{"compound": "KRu2As2", "space_group": "I4/mmm", "method": "phonons alone in PBEsol, at 300 K", "mean free path of electrons at 300 K [nm]": 9.6}
{"compound": "Y2Zn3Si", "space_group": "P3m1, #156", "method": "phonons alone in PBEsol, at 300 K", "mean free path of electrons at 300 K [nm]": 6.3}